Calculated properties

Formula  Space group  Case  Method  Remark  Result  measured
La2 O7 Sr1 W1  P2<sub>1</sub>/c, No. 14  valence-band holes  r2SCAN with spin–orbit coupling  The holes are so heavy that they may hop rather than move in bands, which the calculation assumes  highest power factor over relaxation time (300 K) 7.3 ×10¹⁰ W/(m K² s); highest power factor over relaxation time (600 K) 8.8 ×10¹⁰ W/(m K² s); highest power factor over relaxation time (900 K) 8.9 ×10¹⁰ W/(m K² s)  -
Fe4NiPt4  I4/mmm  -  r2SCAN with spin–orbit coupling  -  magnetic anisotropy constant -7.14 MJ/m³; magnetic anisotropy energy -1.1 meV per magnetic atom  -
As3 Co1 Mn3 Rh2  Amm2, No. 38  -  r2SCAN with spin–orbit coupling  -  orbital moments (spins along a, Co) 0.049 μB; orbital moments (spins along a, Rh) 0.005 μB  -
WTe2  P-6m2  electrons  r2SCAN with spin–orbit coupling  The undoped crystal's own electrons and holes change the coefficient by 10 μV/K or more up to 10¹⁹ per cm³ at 900 K, and the second set's often at heavier doping and lower temperature too. Those values hang on the gap, and on giving electrons and holes the same relaxation time. r2SCAN usually makes a gap too narrow  highest power factor over relaxation time (300 K) 21 ×10¹⁰ W/(m K² s); highest power factor over relaxation time (600 K) 50 ×10¹⁰ W/(m K² s); highest power factor over relaxation time (900 K) 70 ×10¹⁰ W/(m K² s)  -
monolayer SnS2 on 1T-TaSe2  -  -  r2SCAN+rVV10  -  change of vacuum level on adding the sheet 0.213 eV  -
Au1 C1 Nb1 Ti2  P4/mmm, No. 123  197Au Mössbauer resonance  DFT (r2SCAN)  -  quadrupole splitting (Au) 0.66 mm/s; field gradient Vzz (Au) 6.21 ×10²¹ V/m²; field gradient's asymmetry (Au) 0.00  -
Cu1 Fe1 Sc1 Zr1  F-43m, No. 216  -  DFT (r2SCAN)  -  Curie temperature 204 K; mean field temperature 239 K; Curie Weiss temperature 239 K; magnon bandwidth 145 meV  -
Ag1 Br6 Cr1 Rb1  P312, No. 149  -  hybrid DFT (HSE06)  -  calculated band gap 0.3 eV  -
Cr1 Mn1 Nb1 Ta1  P4mm, No. 99  -  DFT (r2SCAN)  -  mean spins with what they induce (Cr) 0.60 μB; mean spins with what they induce (Mn) 0.29 μB  -
Bi1 F7 K3  Cm, No. 8  -  DFT (r2SCAN)  -  energy above hull 45 meV/atom; cohesive energy 3.69 eV/atom; density 3.79 g/cm³; formation energy with spin-orbit coupling -2.640 eV/atom  -
Al<sub>50</sub>N<sub>50</sub> glass  -  Se<sub>Al</sub>, mean over sites  hybrid DFT (HSE06)  this method failed its lab check in oxides; a learned potential made the glass  transition level above valence band (+3/+2) 0.52 eV; transition level below conduction band (+3/+2) 3.00 eV; transition level above valence band (+2/+1) 0.27 eV; transition level below conduction band (+2/+1) 3.25 eV; transition level above valence band (+1/0) 1.50 eV; transition level below conduction band (+1/0) 2.02 eV  -
rutile TiO2  P42/mnm  on the r2SCAN structure  G0W0 from HSE06  -  calculated band gap 3.6 eV  band gap 3.0 eV (rutile, direct)
CuMn2O6  P-31m  -  hybrid DFT (HSE06)  -  sizes of the largest moments within atomic spheres (Mn) 2.67 μB; sizes of the largest moments within atomic spheres (Cu) 1.09 μB; sizes of the largest moments within atomic spheres (O) 0.51 μB  -
Ca3SnF2  Cmcm  -  DFT (r2SCAN)  -  hole polaron mass 2.8 m_e  -
ZrCoIrZn  F-43m  -  DFT (r2SCAN)  -  mean spins by Hirshfeld partitioning (Co) 1.28 μB  -
TiNi9Ga2  P4/mmm  -  r2SCAN with spin–orbit coupling  -  magnetic anisotropy constant -0.060 MJ/m³; magnetic anisotropy energy -0.0062 meV per magnetic atom  -
Ge7 Si25  P1, No. 1  -  r2SCAN with spin–orbit coupling  The undoped crystal's own electrons and holes change the coefficient by 10 μV/K or more up to 10¹⁸ per cm³ at 600 K and up to 10¹⁹ at 900 K, and the second set's often at heavier doping and lower temperature too. Those values hang on the gap, and on giving electrons and holes the same relaxation time. r2SCAN usually makes a gap too narrow. HSE06 gives these bands a gap of 1.03 eV  undoped Seebeck coefficient (best conducting, 300 K) 355 μV/K; undoped Seebeck coefficient (second, 300 K) -182 μV/K; undoped Seebeck coefficient (second, 600 K) -50 μV/K; undoped Seebeck coefficient (second, 900 K) 2 μV/K  -
VPd6Bi  P4/mmm  -  r2SCAN with spin–orbit coupling  -  magnetic anisotropy constant 1.73 MJ/m³; magnetic anisotropy energy 1.4 meV per magnetic atom  -
ilmenite-type ZnTiO<sub>3</sub>  R-3, No. 148  Al<sub>Ti</sub>, in the growth that favours it most  r2SCAN with HSE06 band edges  further charges may be stable  formation energy with Fermi level in mid gap 0.81 eV  -
Sr7Zr(BO3)6  R-3  Nb on Zr's site  r2SCAN with HSE06 band edges  -  transition level above valence band (+1/0) 3.54 eV; transition level below conduction band (+1/0) 2.33 eV; transition level above valence band (0/-1) 4.45 eV; transition level below conduction band (0/-1) 1.42 eV; transition level above valence band (-1/-2) 5.27 eV; transition level below conduction band (-1/-2) 0.59 eV  -
Br8 Ce2 In1 K1  P2/m, No. 10  -  r2SCAN+U shifted to the HSE06 gap  -  refractive index at 589 nm (at 39° from a) 1.76; refractive index at 589 nm (along b) 1.82; refractive index at 589 nm (at 41° from c) 1.88  -
galena (PbS)  -  Pb<sub>S</sub>  hybrid DFT (HSE06)  -  zero phonon line (hole capture at charge -1) 0.46 eV; relaxation energy (hole capture at charge -1) 0.31 eV; mean phonon energy (hole capture at charge -1) 17 meV; lower bound on the Huang Rhys factor (hole capture at charge -1) 18.2; classical barrier to nonradiative capture (hole capture at charge -1) 0.02 eV  -
Ag1 Bi4 F13  I-4, No. 82  Bi<sub>i</sub>  r2SCAN with HSE06 band edges  further charges may be stable  classical barrier to nonradiative capture (hole capture at charge +2) 0.60 eV  -
baddeleyite-type HfO<sub>2</sub>  -  N<sub>O</sub>, site 4e at 0.43 0.17 0.66, in the growth that favours it most  r2SCAN with HSE06 band edges  -  formation energy with Fermi level in mid gap 1.68 eV  -